Calculated properties

DFT (r2SCAN) predicts that dysprosium tungstate (#15) has an elastic stiffness C11 of 159 GPa, an elastic stiffness C12 of 32.9 GPa, an elastic stiffness C13 of 58.9 GPa, an elastic stiffness C22 of 133 GPa, an elastic stiffness C23 of 60.1 GPa and an elastic stiffness C33 of 149 GPa.
DFT (r2SCAN) gives LaFe4Sn6 (I-42m) an elastic stiffness C11 of 126 GPa, an elastic stiffness C12 of 39.7 GPa, an elastic stiffness C13 of 53.6 GPa, an elastic stiffness C33 of 138 GPa, an elastic stiffness C44 of 40.0 GPa and an elastic stiffness C66 of 4.8 GPa.
DFT (r2SCAN) gives AlRu6Zr5 (#71) an elastic stiffness C11 of 314 GPa, an elastic stiffness C12 of 111 GPa, an elastic stiffness C13 of 160 GPa, an elastic stiffness C22 of 358 GPa, an elastic stiffness C23 of 112 GPa and an elastic stiffness C33 of 314 GPa.
r²SCAN+rVV10 gives C8H16N2O12Se2V2 (#2) an elastic stiffness C45 of -1.5 GPa, an elastic stiffness C46 of 1.6 GPa and an elastic stiffness C56 of 5.3 GPa.
DFT (r2SCAN) gives Sn2Mn3 (#166) an elastic stiffness C11 of 113 GPa, an elastic stiffness C12 of 16.9 GPa, an elastic stiffness C13 of 16.8 GPa, an elastic stiffness C33 of 103 GPa, an elastic stiffness C44 of 45.5 GPa and an elastic stiffness C14 of -6.3 GPa.
r²SCAN+U gives CaV2O10P2 (#43) an elastic stiffness C44 of 69.3 GPa, an elastic stiffness C55 of 99.1 GPa and an elastic stiffness C66 of 79.5 GPa.
DFT (r2SCAN) predicts that ZrPt6Sn (P4/mmm) has an elastic stiffness C11 of 312 GPa, an elastic stiffness C12 of 186 GPa, an elastic stiffness C13 of 185 GPa, an elastic stiffness C33 of 302 GPa, an elastic stiffness C44 of 91.0 GPa and an elastic stiffness C66 of 103 GPa.
DFT (r2SCAN) gives Dy2Te4SO14 (#2) an elastic stiffness C11 of 167 GPa, an elastic stiffness C12 of 27.6 GPa, an elastic stiffness C13 of 21.9 GPa, an elastic stiffness C22 of 74.1 GPa, an elastic stiffness C23 of 43.2 GPa and an elastic stiffness C33 of 92.9 GPa.
DFT (r2SCAN) predicts that SnCuYSe3 (#11) has an elastic stiffness C44 of 8.7 GPa, an elastic stiffness C55 of 26.2 GPa, an elastic stiffness C66 of 22.8 GPa, an elastic stiffness C15 of -6.6 GPa, an elastic stiffness C25 of 0.7 GPa and an elastic stiffness C35 of -2.4 GPa.
DFT (r2SCAN) gives Y4Rh7Sb6 (Im-3m) an elastic stiffness C11 of 198 GPa, an elastic stiffness C12 of 96.9 GPa and an elastic stiffness C44 of 66.7 GPa.
DFT (r2SCAN) predicts that double perovskite IrInSr2O6 has an elastic stiffness C44 of 64.7 GPa, an elastic stiffness C55 of 64.9 GPa, an elastic stiffness C66 of 72.2 GPa, an elastic stiffness C15 of -7.0 GPa, an elastic stiffness C25 of 2.6 GPa and an elastic stiffness C35 of 3.1 GPa.
DFT (r2SCAN) gives PrRh3B (Pm-3m) an elastic stiffness C11 of 320 GPa, an elastic stiffness C12 of 113 GPa and an elastic stiffness C44 of 68.9 GPa.
DFT (r2SCAN) predicts that Cu5Pt6As (#71) has an elastic stiffness C11 of 278 GPa, an elastic stiffness C12 of 182 GPa, an elastic stiffness C13 of 175 GPa, an elastic stiffness C22 of 233 GPa, an elastic stiffness C23 of 185 GPa and an elastic stiffness C33 of 277 GPa.
DFT (r2SCAN) gives AuCuTeSe3 (#11) an elastic stiffness C11 of 29.9 GPa, an elastic stiffness C12 of 26.3 GPa, an elastic stiffness C13 of 22.7 GPa, an elastic stiffness C22 of 80.7 GPa, an elastic stiffness C23 of 16.9 GPa and an elastic stiffness C33 of 122 GPa.
DFT (r2SCAN) gives Co3Tm2Si5 (#15) an elastic stiffness C11 of 295 GPa, an elastic stiffness C12 of 117 GPa, an elastic stiffness C13 of 73.4 GPa, an elastic stiffness C22 of 265 GPa, an elastic stiffness C23 of 98.8 GPa and an elastic stiffness C33 of 259 GPa.
DFT (r2SCAN) gives Rh2V3Nb3 (#155) an elastic stiffness C11 of 344 GPa, an elastic stiffness C12 of 149 GPa, an elastic stiffness C13 of 167 GPa, an elastic stiffness C33 of 321 GPa, an elastic stiffness C44 of 119 GPa and an elastic stiffness C14 of 29.2 GPa.